MoWNbS₆ [P3m1, #156], Sb substituting for S (site 1 of 6), sublattice concentration 1/24; HSE12; average DOS within approximately ±0.4 eV of the Fermi level 0.111 states/eV per atom
Ga₂Pd₃Hf [P3̄m1, #164]; HSE; average DOS within approximately ±0.4 eV of the Fermi level 0.344 states/eV per atom
Ir₉Ti₂Sc [P4/mmm, #123], Ag substituting for Ir (site 1 of 4), 11.1% Ag-doped; WC; average DOS within approximately ±0.4 eV of the Fermi level 0.788 states/eV per atom
Sn₂Cu₃Ag₃ [P4mm, #99], Al substituting for Sn (next to 4 Ag and 8 Cu), sublattice concentration 1/8; vdW-DF2; average DOS within approximately ±0.4 eV of the Fermi level 0.279 states/eV per atom